Computed values

Task: estimate the PBEsol on r2SCAN+rVV10 geometries result for a freestanding (112)-oriented tetragonal Hf0.5Zr0.5O2 (P42/nmc) thin film with a thickness of 7 cation layers (clean slab, Hf and Zr on alternating planes, indexed to a 3.6 × 3.6 × 5.2 Å bulk cell) (remark: not checked against measurements; it may have no barrier to the lower form; only metastable).
Answer: specific surface energy (mean of both faces) 1.56 J m-2 and abs(E_vac(top face) − E_vac(bottom face)) 0.12 eV

Q: What does PBEsol on HSE06 geometries give for Ni incorporated on the Zr sublattice (NiZr) in m-ZrO2 (charge +2, spin 1, about C1 symmetry, nucleus: Zr with 7 O at 2.03 to 2.38 Å, 2.38 Å from the atom with the most spin) (remark: not checked against measurements; a lower, rearranged state exists)?
A: The ⁹¹Zr nuclear quadrupole coupling constant (NQCC) is -49.3 MHz.

Q: What does r2SCAN on HSE06 geometries give for W incorporated on the Ga sublattice (WGa) in ZnGaInO4 in P2/m (Ga and Zn ordered in rows, charge +1, spin 1, about Cs symmetry, nucleus: Ga with 5 O at 1.86 to 2.17 Å, 3.36 Å from the atom with the most spin, mean of 2 alike) (remark: the sign means little, as η is near 1)?
A: The ⁶⁹Ga quadrupolar coupling constant CQ is -13.6 MHz.

Task: estimate the ωB97X-D3(BJ) result for the reaction of SnCl2 with Si2Cl6 to form Sn(SiCl3)Cl and SiCl4 in the gas phase.
Answer: first reactant's reacting Sn–Cl bond length 2.35 Å, MBO of the reacting Sn–Cl bond in reactant 1 1.01, atomic charge of Sn in the first reactant from Hirshfeld population analysis 0.49 e, second-reactant Si-Si bond length for the bond that reacts 2.31 Å, second-reactant Si–Si Mayer bond order for the bond that reacts 0.90 and q(Si) (Hirshfeld, reacting atom of reactant 2) 0.24 e

Task: estimate the LAK on r2SCAN geometries result for InP (F-43m) with Sb on 3.12% of the P sites (6.1×10²⁰ cm⁻³) (periodic array of neutral dopants, at the undoped r2SCAN+rVV10 lattice, no spin-orbit coupling) (remark: not checked against measurements).
Answer: number of free charge carriers in the host bands per impurity atom 0.00

Task: estimate the DFT (r2SCAN) result for an In atom (bonded to 5 O; 3.80 Å from the defect) at interstitial H (charge -1; as H on metal; nearest metals In at 1.8 Å, Ga at 2.5 Å, Ga at 2.7 Å, Ga at 2.9 Å and Ga at 3.0 Å) in amorphous In-Ga mixed oxide with a molar In-to-Ga ratio of 1:5 (remark: such values missed their lab check, which had only other elements; a learned potential made the glass; usually not the lowest form at this charge).
Answer: ¹¹⁵In NMR quadrupolar coupling parameter C_Q 300 MHz and EFG asymmetry parameter η 0.39

Task: estimate the hybrid DFT (HSE06) result for Al incorporated on the C sublattice (AlC) in 4H-SiC (at the h site of C, total magnetic moment 1 μ_B for q = 0 and 0 μ_B for q = -1, metastable configuration for q = -1) (remark: the same atoms are lower as another defect; such values missed their lab check).
Answer: free-to-bound emission linewidth at 0 K (electron capture in charge state 0) 0.39 eV and full width at half maximum of the emission band at 0 K for hole capture at charge -1 0.37 eV

Task: estimate the ωB97X-D3(BJ) result for an intermediate of the gas-phase ligand exchange NiH(tmeda)Cl + BH3 → NiH2(tmeda) + BH2Cl (triplet, with both the old and the new bonds; tmeda: tetramethylethylenediamine).
Answer: d(Ni–B) of the additional bond between the reactants 2.52 Å, MBO(Ni–B) for the additional bond between reactants 1 and 2 0.13, sum of Hirshfeld charges on the atoms of the first reactant 0.30 e and net spin population on the first reactant fragment 1.92

Task: estimate the PBE0-D3(BJ) on r2SCAN+rVV10 geometries result for the reaction Hf-O + H2 → Hf-H + H-O of one molecule with one Hf-O bond in amorphous HfAl2O5 (at one 2.11 Å bond picked as typical, with the attacked Hf bonded to 7 O, and the leaving O to 2 Al and 1 Hf at angles of 100° and 101° to the bond) (remark: a learned potential made the glass; the attacked bond doesn't fully break).
Answer: calculated supercell bandgap at the Γ point in the transition state 5.93 eV and calculated Eg (supercell, Γ, product state) 5.76 eV

Task: estimate the r2SCAN-D4/SMD//B3LYP-D4 with 12 explicit outer waters result for the formation of the [Mn(C2H5O7P2)(H2O)4]⁻ anion by H⁺ release from aqueous [Mn(C2H6O7P2)(H2O)4] (ligand, in any protonation state: 1-hydroxyethane-1,1-diphosphonate) (remark: the same calculation in ωB97M-V/SMD missed its lab check; the method's mean absolute error on like measurements is 2.6 log units).
Answer: pK_a at 25 °C 4.5

Q: What does HSE06 ΔSCF on r2SCAN+rVV10 geometries give for a C atom (in C7H12NOZr; bonded to 3 H and N; one of 2 alike) of the adsorbed product of the step O-Zr(C5H5)(NMe2)2* + H2O → O-Zr(C5H5)(NMe2)(OH)* + HNMe2 (earlier: ZrCp(NMe2)3 binds at O-H and loses NMe2 as HNMe2) on hydroxylated hexagonal La2O3(0001) surface at a coverage of 10.0 OH nm⁻² (surface coverage 0.83 nm⁻²) (remark: its lab check passed, but had no case like this; one of several forms of this termination; the surface is metastable, as it has a lower form; the product may have lower forms; a little less sure, as it converged slowly)?
A: The binding energy Eb of the carbon 1s level with respect to the vacuum level of the surface without adsorbates (calibrated to one measured line) is 289.18 eV.

Task: estimate the DFT (r2SCAN) result for a Zn atom (bonded to 4 O; 3.23 Å from the defect) at an O vacancy (charge +2; the missing O was bonded to 1 Ga and 2 Zn; nearest metals Zn at 2.0 Å, Ga at 2.0 Å, Zn at 2.2 Å, Ga at 3.2 Å and Zn at 3.2 Å) in amorphous Ga-Zn oxide (Ga:Zn = 1:2) (remark: such values missed their lab check; a learned potential made the glass; includes a lasting rearrangement of the glass).
Answer: electric quadrupole interaction constant C_Q(⁶⁷Zn) -9.2 MHz and EFG asymmetry parameter η 0.75